Computed values

WMoO6 in No. 26, [010] axis strained by +1%, remaining dimensions unchanged; rVV10; strain energy 0.773 meV atom⁻¹; applied uniaxial stress (σ > 0 for tension) 1.914 GPa
CuCo2AlO4 in C2/m, +2% biaxial strain in the (001) plane; PET-OMat-S (machine-learned potential); strain energy 8.671 meV atom⁻¹; avg. in-plane stress (+ = tension) 6.683 GPa
SnGe3Si2N8 in No. 6, ε_biax = +2.4% in the (001) plane; SevenNet-l3i5 (machine-learned potential); strain energy 11.44 meV atom⁻¹; avg. in-plane stress (+ = tension) 5.911 GPa
GaAlN2 in No. 156, ε_biax = -1.2% in the (0001) plane; PET-OMat-S (machine-learned potential); strain energy 4.455 meV atom⁻¹; avg. in-plane stress (+ = tension) -5.434 GPa
Mg5Zn2O7 in C2/m, +3% biaxial strain in the (100) plane; rigid-ion Morse (force field); strain energy 16.89 meV atom⁻¹; avg. in-plane stress (+ = tension) 9.110 GPa
MgZnSiO4 in No. 74, ε_biax = +1.6% in the (001) plane; MACE-MPA-0 (machine-learned potential); strain energy 2.962 meV atom⁻¹; avg. in-plane stress (+ = tension) 2.846 GPa
HfZr2NbO8 in Pmm2, +2% biaxial strain in the (001) plane, other dimensions held; MACE-MPA-0 (machine-learned potential); strain energy 15.82 meV atom⁻¹; avg. in-plane stress (+ = tension) 10.60 GPa
La2LuAlO6 in No. 12, +1.6% uniaxial deformation along [001]; MACE-MPA-0+D3(BJ) (machine-learned potential); strain energy 2.646 meV atom⁻¹; applied uniaxial stress (σ > 0 for tension) 4.235 GPa
SnSiO4 in No. 4, +1.2% uniaxial deformation along [100]; rigid-ion Morse (force field) (remark: doubtful: it relaxed to a cell whose proportions differ from the given one's by over 8%); strain energy 0.271 meV atom⁻¹; applied uniaxial stress (σ > 0 for tension) 0.454 GPa
Pt6STe5 in No. 8, applied [100]–[010] shear of +5.4%; PET-OMat-S (machine-learned potential); strain energy 6.715 meV atom⁻¹; σ_shear 1.744 GPa
LiBiO2 in P4mm, +4.5% biaxial strain in the (100) plane; PBE+D3(BJ) (remark: doubtful: the cell's symmetry or starting geometry may have kept it from a lower structure); strain energy 1.153 meV atom⁻¹; avg. in-plane stress (+ = tension) 0.483 GPa
Ti2PtPdSi2 in No. 31, ε_biax = +1% in the (100) plane; PET-OMAD-S (machine-learned potential); strain energy 1.996 meV atom⁻¹; avg. in-plane stress (+ = tension) 2.251 GPa
FePdNi2 in No. 25, applied [010]–[100] shear of +1.5%; EAM (force field); strain energy 0.724 meV atom⁻¹; σ_shear 1.265 GPa
GaAl2As3 in No. 156, +1.5% biaxial strain in (0001), no Poisson relaxation; SevenNet-0 (machine-learned potential); strain energy 4.947 meV atom⁻¹; avg. in-plane stress (+ = tension) 2.152 GPa
wurtzite InAs, ε_biax = -1.5% in the (0001) plane; DFT (PBE); strain energy 4.540 meV atom⁻¹; avg. in-plane stress (+ = tension) -1.673 GPa
SrI2 in No. 62, +0.75% uniaxial deformation along [100]; DFT (PBE); strain energy 0.108 meV atom⁻¹; applied uniaxial stress (σ > 0 for tension) 0.119 GPa
BaSrTi2O6 in No. 225, applied [110]–[001] shear of +3%; rigid-ion Morse (force field); strain energy 4.493 meV atom⁻¹; σ_shear 3.851 GPa
Ba2LaNbO6 in C2/m, -1% biaxial strain in the (001) plane; PET-OMAD-S+D3(BJ) (machine-learned potential); strain energy 1.191 meV atom⁻¹; avg. in-plane stress (+ = tension) -1.268 GPa
La2Ni5Cu5 in No. 38, ε_biax = -4.5% in the (001) plane; PET-OMat-S (machine-learned potential); strain energy 37.27 meV atom⁻¹; avg. in-plane stress (+ = tension) -9.368 GPa
defect chalcopyrite CdGa2S4, +3% uniaxial deformation along [100]; PET-MAD-S 1.6 (machine-learned potential); strain energy 2.574 meV atom⁻¹; applied uniaxial stress (σ > 0 for tension) 1.262 GPa
Sr6GaN5 in P63/mcm, +2% biaxial strain in the (0001) plane; SevenNet-l3i5+D3(BJ) (machine-learned potential); strain energy 7.019 meV atom⁻¹; avg. in-plane stress (+ = tension) 2.668 GPa
LuLaTe6, 2D sheet, isotropic in-plane strain of +1.2%; PET-OMAD-S (machine-learned potential); strain energy 3.498 meV atom⁻¹; avg. in-plane σ2D (tension > 0) 1.944 N/m
brucite-type H2CdO2, -1.5% uniaxial deformation along [0001]; r2SCAN+D3(BJ)-ATM; strain energy 0.358 meV atom⁻¹; applied uniaxial stress (σ > 0 for tension) -0.792 GPa
HfVO4 in No. 65, +3% biaxial strain in (001), no Poisson relaxation; DFT (PBEsol) (remark: doubtful); strain energy 26.50 meV atom⁻¹